Computed values

harmonic transition-state theory on RPBE//rev-vdW-DF2 run on Br loss from TiBr4* to give TiBr3* and Br* on the Si-terminated (111) facet of C54-type TiSi2 already carrying 8.8 Si adatoms per nm², 1.36 nm² of surface per periodic cell (remark: may be too fast, as any rise to the separated fragments isn't counted) finished: base-10 logarithm of the reactive sticking coefficient at 300 °C = -11.9
harmonic transition-state theory on rev-vdW-DF2 run on Al(CH3)I2* → Al(CH3)I* + I* on Mo(110) (remark: this method missed its lab check on barriers; the path may not begin at the reactant's pose) finished: base-10 logarithm of the reactive sticking coefficient at 300 °C = 0.0
harmonic transition-state theory on RPBE//rev-vdW-DF2 run on AlHF2* → AlHF* + F* on Ir(111) (remark: the barrier may be too low, as DFT didn't follow the whole path; the barrier may be far too high, as the path may not begin at the reactant's lowest pose) finished: base-10 logarithm of the reactive sticking coefficient at 300 °C = -10.6
harmonic transition-state theory on RPBE//rev-vdW-DF2 run on the reaction HCOOH* → COOH* + H* on Rh(111) precovered with 3.0 CH2CHCH2 per nm², 1.01 nm² cell (remark: any barrier to entering the layer is left out) finished: log10 of the unblocked reaction probability per gas-surface encounter at 300 °C (no blocking by the layer) = -11.7
harmonic transition-state theory on RPBE//rev-vdW-DF2 run on CH3CH2I* dissociation to CH2CH2I* and H* on the Ru(0001) surface with 1.9 preadsorbed EtCp ligands per nm², 1.59 nm² of surface per periodic cell (remark: any barrier to entering the layer is left out; the saddle is mainly another motion than the bond's breaking; may be too fast, as any rise to the separated fragments isn't counted; a reactant or product has no intact minimum; further bonds break past the saddle) finished: log10 of the unblocked reaction probability per gas-surface encounter at 300 °C (no blocking by the layer) = -3.3
harmonic transition-state theory on optB88-vdW//rev-vdW-DF2 run on surface reaction Al(CH3)3(a) → Al(CH3)2(a) + CH3(a) on Al-terminated θ-CuAl2(001) in the presence of preadsorbed Cu (21.9 atoms nm⁻²), 1.46 nm² of surface per periodic cell (remark: the same calculation in rev-vdW-DF2 missed its lab check on clean surfaces' barriers; the layer has a lower arrangement that the search missed; the barrier may be too high, as the path starts above the reactants' lowest state; the surface itself rearranges; counts from the reactant's rearranged layer; the top may be too high, as its layer is in a higher form than the reactant's; the layer is metastable) finished: base-10 logarithm of the reactive sticking coefficient at 300 °C = 0.0
harmonic transition-state theory on r2SCAN+rVV10//rev-vdW-DF2 run on surface reaction Si3H8(ad) → SiH3SiHSiH3(ad) + H(ad) on the Si termination of tetragonal MoSi2(112) in the presence of preadsorbed Si (16.9 atoms per nm²), 1.24 nm² of surface per periodic cell (remark: the same calculation in rev-vdW-DF2 missed its lab check on clean surfaces' barriers; the layer has a lower arrangement that the search missed; the surface itself rearranges; counts from the reactant's rearranged layer) finished: base-10 logarithm of the reactive sticking coefficient at 300 °C = -3.3
harmonic transition-state theory on RPBE//rev-vdW-DF2 run on reaction RuCp2* → Ru(cyclo[CCHCHCHCH])(Cp)* + H* on Al-terminated RuAl(100) precovered with 22.3 Ru per nm², 1.61 nm² of surface per periodic cell (remark: the barrier may be far too high, as the path may not begin at the reactant's lowest pose; the program warned about an electronic state; the search may have missed a lower arrangement of the layer; may be too fast, as any rise to the separated fragments isn't counted) finished: base-10 logarithm of the reactive sticking coefficient at 300 °C = 0.0
harmonic transition-state theory on optB88-vdW//rev-vdW-DF2 run on the reaction Ni(CO)4* → Ni(CO)3* + CO* on Al/Ni-terminated NiAl(110) precovered with 12.8 Al per nm², 0.94 nm² cell (remark: the same calculation in rev-vdW-DF2 missed its lab check on clean surfaces' barriers; the saddle has no imaginary mode on a rigid slab; the surface itself rearranges; may be too fast, as any rise to the separated fragments isn't counted) finished: base-10 logarithm of the reactive sticking coefficient at 300 °C = -2.9